{"compound": "monoclinic calcium gold chloride (CaAuCl3)", "space_group": "P2/m, no. 10", "system": "gap: HSE06, wavelength: 589, thickness: 500", "method": "r2SCAN+rVV10 with independent particles and HSE06's gap", "polarization-dependent absorption edge shift [eV]": 0.27, "absorption coefficient at 589 nm [per μm]": 0.00, "ion-clamped dielectric constant within the independent-particle approximation (IPA)": 3.15, "Abbe no.": 35.5}
{"compound": "tetragonal Sr(PF6)Cl", "space_group": "P4/nmm, no. 129", "system": "gap: G0W0, wavelength: 157, thickness: 500", "method": "r2SCAN with independent particles and G0W0's gap", "polarization-dependent absorption edge shift [eV]": 0.57, "absorption coefficient at 157 nm [per μm]": 0.00, "ion-clamped dielectric constant within the independent-particle approximation (IPA)": 2.08, "Abbe no.": 120.7}
{"compound": "orthorhombic ScSI", "space_group": "Pmmn, no. 59", "method": "r2SCAN+D4 with independent particles and HSE06's gap", "polarization-dependent absorption edge shift [eV]": 0.48}
{"compound": "monoclinic Hg2Nb2O6Se", "space_group": "C2, no. 5", "system": "gap: HSE06, wavelength: 589, thickness: 500", "method": "r2SCAN with independent particles and HSE06's gap", "polarization-dependent absorption edge shift [eV]": 0.24, "absorption coefficient at 589 nm [per μm]": 0.00, "maximum theoretical power conversion efficiency (PCE) of a solar absorber layer 500 nm thick [%]": 2.3, "ion-clamped dielectric constant within the independent-particle approximation (IPA)": 5.93, "Abbe no.": 15.6}
{"compound": "RuOsGe3", "space_group": "Pbcn", "system": "gap: HSE06, wavelength: 589, thickness: 500", "method": "r2SCAN+rVV10 with independent particles and HSE06's gap", "polarization-dependent absorption edge shift [eV]": 0.13, "absorption coefficient at 589 nm [per μm]": 42.38, "maximum theoretical power conversion efficiency (PCE) of a solar absorber layer 500 nm thick [%]": 20.8, "ion-clamped dielectric constant within the independent-particle approximation (IPA)": 19.58}
{"compound": "monoclinic CaSeBr", "space_group": "P2_1/c, no. 14", "method": "r2SCAN with independent particles and HSE06's gap", "polarization-dependent absorption edge shift [eV]": 1.71}
{"compound": "triclinic B2S3", "space_group": "P1, no. 1", "system": "gap: G0W0, wavelength: 589, thickness: 500", "method": "r2SCAN with independent particles and G0W0's gap", "polarization-dependent absorption edge shift [eV]": 0.17, "absorption coefficient at 589 nm [per μm]": 0.00, "ion-clamped dielectric constant within the independent-particle approximation (IPA)": 4.11, "Abbe no.": 17.0}
{"compound": "orthorhombic Ba3NbSb2NTe", "space_group": "Pnma, no. 62", "system": "gap: HSE06, wavelength: 589, thickness: 100", "method": "r2SCAN with independent particles and HSE06's gap", "polarization-dependent absorption edge shift [eV]": 0.16, "absorption coefficient at 589 nm [per μm]": 29.86, "maximum theoretical power conversion efficiency (PCE) of a solar absorber layer 100 nm thick [%]": 23.7, "ion-clamped dielectric constant within the independent-particle approximation (IPA)": 7.97}
{"compound": "KBa3SnSb", "space_group": "Pmc21", "system": "gap: G0W0, wavelength: 1064, thickness: 500", "method": "r2SCAN+rVV10 with independent particles and G0W0's gap", "polarization-dependent absorption edge shift [eV]": 0.44, "absorption coefficient at 1064 nm [per μm]": 3.62, "maximum theoretical power conversion efficiency (PCE) of a solar absorber layer 500 nm thick [%]": 22.5, "ion-clamped dielectric constant within the independent-particle approximation (IPA)": 10.69}
{"compound": "triclinic ZnP5S3", "space_group": "P-1, no. 2", "system": "gap: HSE06, wavelength: 589, thickness: 500", "method": "r2SCAN+rVV10 with independent particles and HSE06's gap", "polarization-dependent absorption edge shift [eV]": 1.24, "absorption coefficient at 589 nm [per μm]": 4.43, "maximum theoretical power conversion efficiency (PCE) of a solar absorber layer 500 nm thick [%]": 30.2, "ion-clamped dielectric constant within the independent-particle approximation (IPA)": 8.00}
{"compound": "orthorhombic barium nickel oxide (Ba2NiO3)", "space_group": "Immm, no. 71", "system": "gap: HSE06, wavelength: 589, thickness: 500", "method": "r2SCAN with independent particles and HSE06's gap", "polarization-dependent absorption edge shift [eV]": 0.08, "absorption coefficient at 589 nm [per μm]": 0.00, "maximum theoretical power conversion efficiency (PCE) of a solar absorber layer 500 nm thick [%]": 1.6, "ion-clamped dielectric constant within the independent-particle approximation (IPA)": 4.39}
{"compound": "hexagonal barium hafnium sulfide (BaHfS3)", "space_group": "P6_3mc, no. 186", "system": "gap: HSE06, wavelength: 589, thickness: 500", "method": "r2SCAN with independent particles and HSE06's gap", "polarization-dependent absorption edge shift [eV]": 0.63, "absorption coefficient at 589 nm [per μm]": 28.31, "maximum theoretical power conversion efficiency (PCE) of a solar absorber layer 500 nm thick [%]": 25.9, "ion-clamped dielectric constant within the independent-particle approximation (IPA)": 7.18}
{"compound": "monoclinic Hg3GeF6", "space_group": "P2/m, no. 10", "method": "r2SCAN with independent particles and HSE06's gap", "polarization-dependent absorption edge shift [eV]": 2.46}
{"compound": "rhombohedral NaTa(BO3)2", "space_group": "R-3, no. 148", "system": "gap: G0W0, wavelength: 589, thickness: 500", "method": "r2SCAN with independent particles and G0W0's gap", "polarization-dependent absorption edge shift [eV]": 0.00, "absorption coefficient at 589 nm [per μm]": 0.00, "ion-clamped dielectric constant within the independent-particle approximation (IPA)": 3.04, "Abbe no.": 52.9}
{"compound": "cubic Ca3AsCl3", "space_group": "I4_132, no. 214", "method": "r2SCAN with independent particles and HSE06's gap", "polarization-dependent absorption edge shift [eV]": 0.00, "absorption coefficient at 589 nm [per μm]": 0.00}
{"compound": "CsKSn2P2", "space_group": "P63/mmc", "method": "r2SCAN with independent particles and HSE06's gap", "polarization-dependent absorption edge shift [eV]": 0.99}
{"compound": "paraelectric SbSI", "method": "r2SCAN with independent particles and HSE06's gap", "polarization-dependent absorption edge shift [eV]": 0.12}
{"compound": "orthorhombic mercury chloride (HgCl2)", "space_group": "Pnma, no. 62", "method": "r2SCAN with independent particles and HSE06's gap", "polarization-dependent absorption edge shift [eV]": 0.31}
{"compound": "orthorhombic barium gallium nitride (Ba3Ga2N4)", "space_group": "Pnna, no. 52", "system": "gap: HSE06, wavelength: 589, thickness: 500", "method": "r2SCAN with independent particles and HSE06's gap", "polarization-dependent absorption edge shift [eV]": 0.18, "absorption coefficient at 589 nm [per μm]": 0.00, "maximum theoretical power conversion efficiency (PCE) of a solar absorber layer 500 nm thick [%]": 5.2, "ion-clamped dielectric constant within the independent-particle approximation (IPA)": 5.99}
{"compound": "BaGeO3", "space_group": "P-1", "system": "gap: HSE06, wavelength: 589, thickness: 500", "method": "r2SCAN+rVV10 with independent particles and HSE06's gap", "polarization-dependent absorption edge shift [eV]": 0.11, "absorption coefficient at 589 nm [per μm]": 0.00, "ion-clamped dielectric constant within the independent-particle approximation (IPA)": 3.03, "Abbe no.": 48.9}
{"compound": "CaLa2GeCl4", "space_group": "P-3m1", "method": "an independent-particle absorption spectrum (r2SCAN+rVV10, shifted to G0W0's gap)", "polarization-dependent absorption edge shift [eV]": 0.49, "maximum theoretical power conversion efficiency (PCE) of a solar absorber layer 500 nm thick [%]": 22.9, "absorption coefficient at 1064 nm [per μm]": 17.24, "double refraction for 1064 nm light": 0.472, "refractive index at a wavelength of 1064 nm": 2.77, "theoretical absorption onset relative to the band gap [eV]": 0.18}
{"compound": "rhombohedral LiGeBr3", "space_group": "R-3, no. 148", "system": "gap: G0W0, wavelength: 589, thickness: 500", "method": "r2SCAN+rVV10 with independent particles and G0W0's gap", "polarization-dependent absorption edge shift [eV]": 0.27, "absorption coefficient at 589 nm [per μm]": 0.00, "maximum theoretical power conversion efficiency (PCE) of a solar absorber layer 500 nm thick [%]": 0.0, "ion-clamped dielectric constant within the independent-particle approximation (IPA)": 4.43, "Abbe no.": 20.5}
{"compound": "tetragonal barium copper sulfide (BaCu2S2)", "space_group": "I4/mmm, no. 139", "system": "gap: HSE06, wavelength: 589, thickness: 500", "method": "r2SCAN with independent particles and HSE06's gap", "polarization-dependent absorption edge shift [eV]": 0.43, "absorption coefficient at 589 nm [per μm]": 3.98, "maximum theoretical power conversion efficiency (PCE) of a solar absorber layer 500 nm thick [%]": 32.2, "ion-clamped dielectric constant within the independent-particle approximation (IPA)": 7.56}
{"compound": "monoclinic Li2Tl2SiO4", "space_group": "C2, no. 5", "system": "gap: G0W0, wavelength: 589, thickness: 500", "method": "r2SCAN with independent particles and G0W0's gap", "polarization-dependent absorption edge shift [eV]": 0.00, "absorption coefficient at 589 nm [per μm]": 0.00, "ion-clamped dielectric constant within the independent-particle approximation (IPA)": 3.70, "Abbe no.": 25.6}